First-principles data

Ruddlesden-Popper Ba2ZrO4 [I4/mmm] was studied in HSE06, where its theoretical Eg (direct) equals 4.788 eV.